First-principles data

Ti3Au2N2 (space group R-3m) | r2SCAN | energy of formation: -1.24 eV/atom
Ba3WN4 (space group Pbca) | HSE06 | computed least direct gap: 2.93 eV